Computed values

bare C-type (bixbyite) Y2O3(111), etch step PF3(g) → F (on 3 Y) + PF2 (on 1 O and 1 Y) (PF3 breaking its P-F bond), 1.94 nm² cell
functional: r2SCAN+rVV10
zero-point correction to the reaction energy (from the separated reactants to the product): 0.02 eV

amorphous Ga-Zn-O with Ga:Zn = 1:2, O atom (neighbours Zn at 1.94 Å (which has 4 O), Zn at 1.99 Å (4 O), Zn at 2.00 Å (4 O), Zn at 2.00 Å (4 O)), defect-free, quenched sample 2, 1 eV broadening, energy scale calibrated to ZnO's measured peak
functional: LAK with a full core hole on r2SCAN geometries
remark: such values missed their lab check; a learned potential made the glass
onset of the O K-edge absorption (where the cross-section reaches 0.25 Mb): 532.35 eV
centroid of the O K-edge absorption (over 528 to 548 eV): 538.41 eV
peak energy of the O K-edge absorption (1st of 2 peaks): 535.1 eV
peak energy of the O K-edge absorption (2nd of 2 peaks): 544.6 eV

InP (indium phosphide) (#216), Bi_P substitutional defect at a 90° Shockley partial with In core, Burgers vector 1/6⟨112⟩, line along ⟨110⟩, glide plane (111), core structure: glide set, with the double-period reconstruction, one defect per 16.7 Å of line
functional: HSE06 on r2SCAN geometries
remark: the same calculation in r2SCAN missed its lab check in Si; the core shifts or is rebuilt, so it depends on the defects' spacing; includes the potential of a charged line, which depends on the cell
binding energy to the dislocation (positive if they attract, Fermi level 64% of the way up the gap, charge +2 at the core and 0 in the bulk): 0.96 eV

Al(CH3)3(ads) on Al3Ta(110) (Al-term., 3.6 N(CH3)2/nm² preadsorbed), 1.4 nm² cell
functional: r2SCAN+rVV10//rev-vdW-DF2
remark: the same calculation in rev-vdW-DF2 missed its lab check on clean surfaces; it may split as it lands
adsorption energy (negative if bound): -0.57 eV

Si2Cl6 adsorbed on fluorinated β-Ga2O3(010), with 2.9 terminal F and 8.7 bridging F per nm², coverage 0.73 per nm², intact
functional: r2SCAN+rVV10
remark: not checked against measurements; the surface is metastable, as it has a lower form
adsorption energy (negative if bound): -1.03 eV

SiF2(ads) → SiF(ads) + F(ads) on the Ir(100) surface
functional: harmonic transition-state theory on optB88-vdW//rev-vdW-DF2
remark: the same calculation in rev-vdW-DF2 missed its lab check on barriers
log10 of the forward rate constant in s⁻¹ (200 °C): 2.0
log10 of the forward rate constant in s⁻¹ (300 °C): 3.8
log10 of the forward rate constant in s⁻¹ (400 °C): 5.1
log10 of the backward rate constant in s⁻¹ (300 °C, per site at unit coverages): 7.5
log10 of the reaction probability per collision from the gas (300 °C): 0.0

c-silicon, platinum–lithium defect pair (Pt(Si)–Li(i)), charge 0, spin 1/2, about C1 symmetry, nucleus: Si with 1 Pt at 2.34 Å, 3 Si at 2.37 to 2.38 Å and 1 Li at 2.66 Å, 2.34 Å from the atom with the most spin
functional: HSE06
remark: the ground state is unsure; rough, as it's sensitive to the k-mesh; the isotropic part lacks core polarization
principal ²⁹Si hyperfine value (smallest in size): 24.5 MHz
principal ²⁹Si hyperfine value (middle in size): 24.9 MHz
principal ²⁹Si hyperfine value (largest in size): 28.8 MHz

silanol-terminated SiO2 (α-cristobalite, (101) face) with 4.9 single ≡Si–OH sites per nm², C atom (in C12H29O4Zr; bonded to H, O and 2 C; C-O 1.40 Å, C-C 1.52 Å; one of 3 alike) of reacted Zr(OiPr)4 (turned into C12H29O4Zr (with H from the slab, on O)), coverage 0.61 per nm²
functional: r2SCAN ΔSCF on r2SCAN+rVV10 geometries
remark: its lab check passed, but had no case like this; other products may be lower
core-level C 1s binding energy (from the vacuum level of the adsorbate-free surface, calibrated to one measured line): 291.37 eV

B4 zinc oxide, scandium at the zinc position, in its lowest form at each charge
functional: HSE06
remark: not checked against measurements
lowest principal value of the elastic dipole (positive if it expands the crystal) (charge +1, Fermi level at the valence band top): 3.7 eV
middle principal value of the elastic dipole (positive if it expands the crystal) (charge +1, Fermi level at the valence band top): 6.2 eV
highest principal value of the elastic dipole (positive if it expands the crystal) (charge +1, Fermi level at the valence band top): 6.2 eV

layered hexagonal ZnO co-doped with 16.7 cat% Na and 16.7 cat% Ga, held flat, stress-free, one quasi-random Zn32Na8Ga8O48 cell
functional: r2SCAN
remark: not checked against measurements
energy relative to the wurtzite phase: 73.0 meV per formula unit

perovskite superlattice with BaTiO3 and BaZrO3 layered parallel to the (001) plane, 2 and 2 cation planes in turn, stress-free, space group Pnc2, pseudocubic axes a ≤ b, single domain at 0 K and fixed strain
functional: r2SCAN+rVV10 with PBEsol's Born charges and ε∞
remark: this method missed its lab check; the cell is polar, so this may be a frozen ferroelectric's response
permittivity between fields of ±1 MV/cm (normal to the layers): 54.7
polarization induced by 1 MV/cm (normal to the layers): 4.76 μC/cm²
energy density stored at 1 MV/cm (normal to the layers): 2.39 J/cm³

rearranged form of bare monoclinic HfO2(001), then modified (O replaced by 2 F: 8.5 per nm²), recoil ejection of HfF5 from the surface, kick along the outward normal to the group HfF5 as a whole with ligands that it shared with its neighbours, which has 1 Hf-O, 1 Hf-F and 5 F-Hf bonds to the surface and whose Hf lies 1.57 Å below the highest atom, 1.06 nm² cell at 0 K, one trajectory after a recoil of 9.425 eV
functional: r2SCAN molecular dynamics
remark: may be off, as the trajectory didn't conserve energy well
gain in potential energy (at 23.04 fs): 1.75 eV
gain in potential energy (at 47.04 fs): 2.95 eV
gain in potential energy (at 77.04 fs): 4.29 eV
gain in potential energy (at 112.64 fs): 5.61 eV
gain in potential energy (at 169.64 fs): 5.85 eV
gain in potential energy (at 253.64 fs): 6.56 eV

zinc-blende Si0.5Ge0.5, tungsten interstitial, an ordered alloy, charge +1, spin 1/2, about C3v symmetry, nucleus: Si with 4 Ge at 2.39 to 2.40 Å, 4.62 Å from the atom with the most spin, mean of 3 alike
functional: PBEsol on HSE06 geometries
remark: sensitive to the k-mesh; the isotropic part lacks core polarization
isotropic ²⁹Si hyperfine coupling a: -5.43 MHz
axial ²⁹Si hyperfine coupling b (A∥ = a + 2b): -0.41 MHz

tetragonal germanium dioxide, zinc at the germanium position, net spin 1 μB at charge -1 and 0 μB at charge -2
functional: HISS
remark: such values missed their lab check
emission width at 0 K (electron capture at charge -1): 0.60 eV

amorphous In-Ga-Zn-O (In:Ga:Zn = 10:1:1), O atom (bonded to 4 In at 2.10 to 2.37 Å), defect-free, quenched sample 7
functional: LAK on r2SCAN geometries
remark: such values missed their lab check; a learned potential made the glass
quadrupole coupling C_Q of ¹⁷O: 1.91 MHz

F⁻ attack on a Ga(OH)2(H2O)-OGa(OH)2(H2O) cluster representing Ga2O3 with Ga–O bond rupture in aqueous medium, 3 further explicit waters, etchant at 1 mol/L, a path on which the metal first binds the new group
functional: PBE0-D3(BJ)/SMD//B3LYP-D4
remark: this method missed its lab check; the change with temperature is unreliable; the metal has fewer neighbors than in many solids, so may react far more easily than its film; the metal may hold too few waters; ωB97M-V's barriers on metals are below measured ones; forms with a further bridge, which can be much lower, were left out
log10 of the Eyring rate per bond in s⁻¹ (80 °C, 1 mol/L of etchant): 6.8